Computed values

DFT-r2SCAN predicts that Sr3LaTiNb3O12 (R-3m) has a ρ_calc of 5.91 g/cc, a decomposition energy ΔE_d (compound minus competing phases) of 60 meV per atom, an E_coh per atom of 6.55 eV/atom and a DOS at E_F of 0.29 per eV per atom.
G₀W₀@r2SCAN predicts that hexagonal gold tin antimonide (Au3Sn2Sb) (#194) (start: r²SCAN) has a hot-electron lifetime at 2 eV (G0W0) of 10.5 fs, a G0W0 electron inelastic scattering length at 2 eV of 11.5 nm, a hot-hole lifetime at 2 eV (G0W0) of 10.5 fs, a hole IMFP at 2 eV (G0W0) of 8.7 nm and a G0W0 electron inelastic scattering length at 5 eV of 1.5 nm.